Task: estimate the DFT-HSE06 result for the (100) facet of scandium ruthenium phosphide (ScRu$_2$P$_2$) (I4/mmm, no. 139) (4.0 Å film) (remark: doubtful: it includes the strain energy of another functional's geometry).
Answer: surface energy 2.12 J/m^2

Q: What does HISS give for Nb$_4$SbSe$_8$(001) (F-43m, no. 216) (5.3 Å film) (remark: doubtful: it includes the strain energy of another functional's geometry)?
A: The surface energy is 0.24 J/m^2.

Task: estimate the DFT-PBEsol result for the (010) facet of lanthanum nickel oxide (LaNiO$_3$) (C2/c, no. 15) (5.4 Å film).
Answer: surface energy 1.10 J/m^2

Task: estimate the DFT (LDA) result for the (11-20) surface of Ge5S2Se2Te (R3m) (3.9 Å film) (remark: doubtful: it includes the strain energy of another functional's geometry).
Answer: surface energy 0.37 J/m^2

Q: What does DFT-r2SCAN give for the (110) facet of BaCa$_2$Sn intermetallic (Cmcm, no. 63) (9.5 Å film)?
A: The surface energy is 0.69 J/m^2.

Q: What does PET-OMat-S (machine-learned potential) give for the (110) facet of WMo$_2$Cr intermetallic (P4mm, no. 99) (8.7 Å film)?
A: The surface energy is 2.88 J/m^2.

Q: What does MACE-MPA-0 (machine-learned potential) give for the (100) facet of Ti$_2$NiZn$_5$ intermetallic (I4/mmm, no. 139) (7.7 Å film)?
A: The surface energy is 1.37 J/m^2.

Q: What does r²SCAN+rVV10 give for the (0001) facet of Nb$_2$Mo$_3$ intermetallic (R-3m, no. 166) (9.2 Å film)?
A: The surface energy is 3.76 J/m^2.